According to PBEsol, a V_I^× center (site 2 of 2) in a sheet of I2 Zr1 (cell size N_atoms = 36) has a thickness t measured between outermost atomic centres of 4.401 Å, a mean outward displacement of first-shell atoms from the defect site of 0.027 Å and a greatest distance moved by any host atom of 0.133 Å.